crystal  symmetry  case  functional  remark  quadrupole coupling eQVzz/h of ⁶⁹Ga [MHz]  field-gradient asymmetry η  net spin on the atom (in its Voronoi cell) [electrons]  net s spin on the atom (in its PAW sphere) [electrons]  net p spin on the atom (in its PAW sphere) [electrons]  net d spin on the atom (in its PAW sphere) [electrons]
wurtzite GaN  P63mc  O on N's site next to a vacancy of Ga, charge +1, spin 3/2, about Cs symmetry, nucleus: Ga with 4 N at 1.93 to 1.94 Å, 1.93 Å from the atom with the most spin, mean of 2 alike, the lower in isotropic coupling's size of 2 such  HSE06  a state with opposed spins is lower; the ground state is unsure  10.3  0.34  -0.004  -0.006  -0.011  0.010